Calculated properties

* Mo<sub>7</sub>Hf<sub>2</sub>Dy<sub>2</sub>O<sub>28</sub> (C2/c, No. 15): r2SCAN meta-GGA conduction-band effective mass 4.20 m_e
* ZrInAgBr<sub>6</sub> (P-31c, No. 163): r2SCAN+rVV10 formation energy relative to the convex hull 78 meV per atom, E<sub>coh</sub> per atom 3.42 eV per atom, mass per unit volume 4.48 g/cc